Simulation summary

At the BEEF-vdW on rev-vdW-DF2 geometries level, an ordered monolayer of the phosphonic acid C12H24F3O3P (R-PO(OH)2 → RPO3H* + ½ H2, R = 12,12,12-trifluorododecyl) on bare Ir(111) (3.14 molecules per nm², 1 per cell) (remark: not checked against measurements; a thicker slab probably binds a little more strongly) shows a reaction energy per molecule (from the uncoated surface and the gas, negative if favourable) of -1.71 eV. At the BEEF-vdW on rev-vdW-DF2 geometries level, an ordered monolayer of the amine C18H39N (R-NH2 → RNH2*, R = octadecyl) on clean β-Ga2O3(010) slab (1.46 molecules per nm², 1 per cell) (remark: not checked against measurements; the uncoated surface has a lower, rebuilt form) shows a reaction energy per molecule (from the uncoated surface and the gas, negative if favourable) of -2.91 eV. At the rev-vdW-DF2 level, an ordered monolayer of the carboxylic acid C13H10O2 (R-COOH → RCOO* + ½ H2, R = biphenyl-4-yl) on bare Ag(111) (4.63 molecules per nm², 2 per cell) (remark: not checked against measurements) shows a reaction energy per molecule (from the uncoated surface and the gas, negative if favourable) of -1.01 eV, a reaction energy per area (from the uncoated surface and the gas, negative if favourable) of -4.7 eV/nm² and a work function of the uncoated surface of 4.76 eV. According to r2SCAN+rVV10 on rev-vdW-DF2 geometries, an ordered monolayer of the silanetriol C4H12O3Si (O-H* + R-Si(OH)3 → O-Si(OH)2R* + H2O, R = butyl) on hydroxylated m-HfO2 (001) facet with 7.6 bridging OH groups per nm² (3.79 molecules per nm², 1 per cell) (remark: not checked against measurements; the silanes aren't cross-linked) has a reaction energy per molecule (from the uncoated surface and the gas, negative if favourable) of -1.39 eV.